Calculated properties

MgBeSn$_{2}$As$_{4}$ [I$\bar{4}$]
functional: B3LYP, of the electrons alone, at long wavelengths
optical birefringence: 0.011
optical refractive index: 3.279

MoO(PO$_{4}$) [P4/n]
functional: HSE06, on the structure from r2SCAN+U+rVV10, of the electrons alone, at long wavelengths
optical birefringence: 0.062
optical refractive index: 1.958